Simulation summary

Q: What does RPA@r2SCAN give for ordered GeTe₀.₅Se₀.₅ (space group Pm) (remark: doubtful: it includes the strain energy of another functional's geometry)?
A: The mixing energy relative to GeTe and GeSe in the R3m structure is 16.56 meV/atom.